Calculated properties

Crystal  Space group  Case  measured  Functional  Remark  Result
Ag2Al2CoTi  Amm2, orthorhombic  on the lattice of TiCoPt2Al2  -  DFT-PBE  -  DOS near EF (about ±0.2 eV) 0.614 states/eV per atom
AlSb  P4/mmm, tetragonal  -  -  rVV10  doubtful  DOS near EF (about ±0.2 eV) 0.491 states/eV per atom; mean Fermi velocity ⟨vF⟩ 9.266 10⁵ m/s
Co2AgCu2  R-3m  -  -  DFT (LDA)  -  DOS near EF (about ±0.2 eV) 0.612 states/eV per atom; spin polarisation of the electronic states near the Fermi level -47.11 %; largest local magnetic moment (spin contribution) 1.642 Bohr magnetons
CrN2Ti  P3m1, trigonal  +1.5% uniaxial strain along [0001]  -  DFT-PBE  -  DOS near EF (about ±0.2 eV) 0.669 states/eV per atom; mean Fermi velocity ⟨vF⟩ 3.300 10⁵ m/s; spin polarisation of the electronic states near the Fermi level -17.94 %; largest local magnetic moment (spin contribution) 2.115 Bohr magnetons; E_strain 0.839 meV per atom; uniaxial stress (tension positive) 1.541 GPa
HfSTe  P-6m2, hexagonal  on the lattice of ReSTe  -  PBE+D3(BJ)  -  DOS near EF (about ±0.2 eV) 0.690 states/eV per atom
GeNi2Pt2Si3  P4mm, tetragonal  -2% biaxial strain in the (001) plane  -  DFT (LDA)  -  DOS near EF (about ±0.2 eV) 0.296 states/eV per atom
GaMnNi2  Fm-3m, cubic  -  ordered moment 3.84 μB (L2_1 austenite, for Mn, neutron diffraction)  DFT-PBE  -  DOS near EF (about ±0.2 eV) 0.696 states/eV per atom; mean Fermi velocity ⟨vF⟩ 4.241 10⁵ m/s; spin polarisation of the electronic states near the Fermi level -33.40 %; largest local magnetic moment (spin contribution) 3.314 Bohr magnetons
As2I2MoW  P-6m2, hexagonal  on the lattice of WMoP2I2  -  DFT (LDA)  -  DOS near EF (about ±0.2 eV) 0.644 states/eV per atom
CHf2N  R-3m, rhombohedral  -  -  DFT-PBE  -  DOS near EF (about ±0.2 eV) 0.227 states/eV per atom; mean Fermi velocity ⟨vF⟩ 8.931 10⁵ m/s
FHIn  F-43m, cubic  -  -  DFT-PBE  -  DOS near EF (about ±0.2 eV) 0.562 states/eV per atom; mean Fermi velocity ⟨vF⟩ 3.234 10⁵ m/s
La  Fm-3m, cubic  at 8 GPa  -  WC  -  DOS near EF (about ±0.2 eV) 1.564 states/eV per atom; mean Fermi velocity ⟨vF⟩ 5.650 10⁵ m/s
CaCu3Zn2  Cmmm, orthorhombic  -1.5% uniaxial strain along [100]  -  PW91  doubtful: the k-mesh, or the interpolation on it, may be too coarse  DOS near EF (about ±0.2 eV) 0.461 states/eV per atom
Se3W  Pm-3m, cubic  -  -  DFT-r2SCAN  -  DOS near EF (about ±0.2 eV) 0.678 states/eV per atom; mean Fermi velocity ⟨vF⟩ 5.976 10⁵ m/s
AuTe2Y  R3m, rhombohedral  -  -  DFT-r2SCAN  doubtful  DOS near EF (about ±0.2 eV) 0.197 states/eV per atom
Ti4C3N  Pm-3m  on the lattice of Zr4C3N  -  DFT-PBE  -  DOS near EF (about ±0.2 eV) 0.293 states/eV per atom
Mo2W  P-3m1, trigonal  -  -  SCAN  -  DOS near EF (about ±0.2 eV) 0.498 states/eV per atom; mean Fermi velocity ⟨vF⟩ 8.177 10⁵ m/s